Computed values

- Heusler MnNi2Ge (Fm-3m), at 2.5 GPa: DFT-PBE density of states within about 0.2 eV of the Fermi level 0.666 states/eV per atom, mean Fermi velocity 4.055 10⁵ m/s, spin polarisation near the Fermi level -24.26 %, largest spin moment on one atom 3.408 μB